PBE0-D3(BJ)//ωB97X-D3(BJ) predicts that the reactant complex of the gas-phase ligand exchange Ni(CH2CHCH2)Cp + AlI3 → NiCpI + Al(CH2CHCH2)I2 (singlet) (remark: not checked against measurements) has a ΔH_298 with respect to the isolated reactants of -53.8 kJ mol⁻¹.
DD-PBE0 gives an O2 molecule at an interstitial site in amorphous InGaZnO with an In:Ga:Zn ratio of 2:3:1 (at a site beside a void where it rests at charge 0 as a triplet O2 molecule, with O bonded to In at 2.56 Å, and O bonded to no metal, Fermi level at the conduction band minimum, against O2 gas) (remark: a learned potential made the glass; not checked against measurements, and a related check on crystals missed; without dispersion; one site in one model) a formation energy of the defect in the 0 charge state of 1.24 eV, a formation energy of the defect in the -1 charge state of 0.25 eV and a formation energy of the defect in the -2 charge state of -0.94 eV.
ωB97M-V//PBE0-D3(BJ) gives the gas-phase reaction Sc(NHMe)3 → Sc(NHMe)2 + NHMe (remark: not checked against measurements) a ΔH_diss(298 K) of the bond of 389.9 kJ mol⁻¹, a Gibbs energy change on reaction at 298 K and 1 bar of 340 kJ mol⁻¹, a Gibbs energy change on reaction at 500 K and 1 bar of 304 kJ mol⁻¹ and a Gibbs energy change on reaction at 700 K and 1 bar of 269 kJ mol⁻¹.
one-shot HSE06 on r²SCAN+rVV10 orbitals and geometries gives a free-standing (100) film of 8 cation layers cut from tetragonal (P42/nmc) ZrO2 (indexed on a 3.6 × 3.6 × 5.2 Å cell, with 2 × (O replaced by 2 F) on each face per 37 Å² cell) (remark: not checked against measurements) a surface formation energy (mean of both faces, relative to the crystal and free HF and H2O at 0 K) of -0.48 J/m^2, an E_form referenced to monoclinic P21/c bulk and free molecular HF and H2O at 0 K of -44.5 meV per cation and a ΔE_bulk of the parent phase relative to the m-phase (P21/c) of 96.6 meV per cation.
r²SCAN+rVV10 predicts that an Ag adatom on bare GaN(10-10) has a distance to the closest N atom at the energetically most favorable site of 2.23 Å, a perpendicular height over the clean surface's highest atom, in the most favorable site of 1.74 Å, a Bader charge at the lowest-energy site of 0.14 e and a size of the adatom's Hirshfeld spin moment at its lowest-energy binding site of 0.44 μB.
r²SCAN+rVV10 predicts that a single Ru atom adsorbed on a pseudomorphic Ta bilayer on Mo(110) (remark: the added element's arrangement is assumed) has a distance to the closest Ta atom at the energetically most favorable site of 2.42 Å, a perpendicular height over the clean surface's highest atom, in the most favorable site of 1.76 Å, a Bader charge at the lowest-energy site of -0.92 e and a size of the adatom's Hirshfeld spin moment at its lowest-energy binding site of 0.00 μB.
PBEsol gives the open [11-2] step on the (111) surface of aluminum [Fm-3m] (unreconstructed, one layer high, from the vicinal (132) surface with terraces 5.7 Å wide, for the Al atom with 10 neighbours within 3.41 Å) an outward displacement from the bulk position normal to the vicinal surface of 0.13 Å and a mean bond strain with respect to the bulk crystal of 0.7 %.
HSE06 on r²SCAN geometries predicts that an O atom (bonded to 2 In and 1 Zn at 1.92 to 2.16 Å) in a-InGaZnO (In:Ga:Zn = 4:2:3) (defect-free, quenched sample 6) (remark: such values missed their lab check; a learned potential made the glass) has a ¹⁷O quadrupolar coupling constant C_Q of 5.30 MHz.
r²SCAN (VASP) gives Sb substituting for Si at the (0001) triple Shockley-type stacking fault, (5,3) in Zhdanov notation, in silicon carbide [P63mc] (4H polytype, Zhdanov numbers counted towards the Si face, charge +1) a Bader charge of Sb at the site nearest the fault plane of 1.7 e, a closest antimony–carbon contact at the position nearest the plane of the fault of 2.060 Å, a distance of the Sb atom from its nominal position when occupying the site nearest the fault plane of 0.00 Å, a QTAIM charge of Sb at a site remote from the fault of 1.7 e, a distance from Sb to its nearest C neighbor in the bulk-like region far from the fault of 2.062 Å and an off-site shift Δr(Sb) at a site remote from the fault of 0.00 Å.
r2SCAN predicts that an O atom (bonded to 3 In and 1 Zn; 3.98 Å from the defect) at interstitial H (charge +1; as a hydroxyl; nearest metals Ga at 2.5 Å, Ga at 2.6 Å, In at 2.6 Å, Ga at 2.9 Å and Zn at 3.1 Å) in amorphous InGaZnO4 (remark: not checked against measurements; a learned potential made the glass; without the cell's charged background, about 0.2 eV higher per unit of positive charge; with the core hole its sign may differ) has an initial-state O 1s core-level binding energy shift relative to the O average in the defect-free film of -0.10 eV and a change in the atom's initial-state O 1s binding energy on introducing the defect of 0.03 eV.
ωB97M-V/SMD//B3LYP-D4 predicts that the aqueous-phase reaction between HF and GeH(OH)2(GeH3) forming H2 and GeF(OH)2(GeH3) (undissociated molecules at 1 mol/L in pure water, no explicit solvent) (remark: checked against only a few measurements; the continuum hydrates HF too weakly) has a Δ_rG(25 °C) of -57.3 kJ mol⁻¹ and an electronic energy of reaction of -54.0 kJ mol⁻¹.
RPBE predicts that an ordered alloy with B substituting for 1 of 16 Ge atoms in germanium [Fd-3m] (neutral Ge15B cell of symmetry F-43m) has an average lattice parameter a referred to the host unit cell of 5.688 Å.